DFT results

When In2AlAsSb2 (F222) (+2% uniaxial strain along [001]) is calculated with BEEF-vdW, the calculated bandgap is 0.00 eV. When monoclinic ScLa4SbSe2 (#10) (on the lattice of La4BiSbSe2) is calculated with HISS, the calculated bandgap is 0.00 eV. When hexagonal SnInCa (#194) (at 1 GPa) is calculated with HISS, the calculated bandgap is 0.00 eV. We ran PBEsol on rhombohedral Ni2IrGe4 (#166) and found that its calculated bandgap is 0.00 eV. When orthorhombic AlIn7Sb8 (#38) (-1% uniaxial strain along [010]) is calculated with r²SCAN0, the calculated bandgap is 1.50 eV. We ran BEEF-vdW on PtPd2Zn6 (C2/m) and found that its calculated bandgap is 0.00 eV. When tetragonal NiPt4CrP (#123) is calculated with HSE06, the calculated bandgap is 0.00 eV. In experiments on ZnGeAs2 (I-42d) at ambient pressure, the band gap is 1.15 eV. We ran HSE06 on chalcopyrite zinc germanium arsenide (at 1 GPa) and found that its calculated bandgap is 1.12 eV. When monoclinic C22H18N4O6S2 (#14) is calculated with HSE06+D3, the calculated bandgap is 2.08 eV. We ran HSE06 on cubic CoCa3O (#221) (spins parallel) and found that its calculated bandgap is 0.00 eV. In experiments on unstrained SrRuO3 (Pnma), the band gap is 0 eV (a metal, no gap). When SrRuO3 (I4/mcm) (+1.2% biaxial strain in the (100) plane) is calculated with r²SCAN, the calculated bandgap is 0.00 eV. When monoclinic InKPo (#11) is calculated with MVS, the calculated bandgap is 0.56 eV. When rhombohedral ScY3O6 (#148) (+2.25% biaxial strain in the (10-10) plane, other dimensions held) is calculated with PBEsol, the calculated bandgap is 4.30 eV. When orthorhombic GaInPSb (#17) is calculated with HSE06, the calculated bandgap is 0.44 eV. We ran HSE06 on orthorhombic Mg2SrO3 (#71) (on the lattice of BaMg2O3) and found that its calculated bandgap is 4.53 eV. We ran HSE06 on rhombohedral AlGa3BP5 (#160) and found that its calculated bandgap is 1.51 eV. We ran HSE06 on monoclinic Bi2Sr2O2Se3 (#12) (at 2 GPa) and found that its calculated bandgap is 1.66 eV. We ran mBEEF on wurtzite-stannite HgAg2GeS4 and found that its calculated bandgap is 0.74 eV. When tetragonal InAg2LaO2Se2 (#99) is calculated with PBE0, the calculated bandgap is 0.68 eV. We ran r²SCAN on monoclinic ZnLiKO2 (#12) (+2.4% uniaxial strain along [001]) and found that its calculated bandgap is 2.83 eV. We ran HSE06 on SnPt3S8 (C2/m) and found that its calculated bandgap is 1.47 eV. We ran r²SCAN on Ba3Mg2Cu2Bi4 (P-3m1) and found that its calculated bandgap is 0.17 eV. We ran v2-sregTM on tetragonal Ir4Mn5 (#139) (at 12 GPa) (remark: not the ground state) and found that its calculated bandgap is 0.00 eV. We ran PBEsol+DMFT on cubic NiLiNa2H6 (#225) (at 9 GPa) and found that its calculated bandgap is 0.00 eV. We ran PBEsol+SOC on ScZrP2 (R-3m) and found that its calculated bandgap is 0.00 eV. When rhombohedral Ga6O (#166) is calculated with r²SCAN+SOC, the calculated bandgap is 0.00 eV. When PbCd4Te5 (R3m) is calculated with GW (G0W0 from PBEsol), the calculated bandgap is 1.40 eV. We ran PBEsol on trigonal Cu7Ni5 (#156) (-1.2% biaxial strain in the (0001) plane) and found that its calculated bandgap is 0.00 eV. We ran SCAN+rVV10 on tetragonal VBAsO (#129) and found that its calculated bandgap is 0.00 eV. When tetragonal TiZrCa2N4 (#99) is calculated with r²SCANh, the calculated bandgap is 2.09 eV. When Ca2Ti2As2OCl2 (I4/mmm) (+1.5% biaxial strain in the (001) plane, other dimensions held) is calculated with HSE06, the calculated bandgap is 0.00 eV. We ran HSE06 on CdZrO3 (Pnma) and found that its calculated bandgap is 4.11 eV.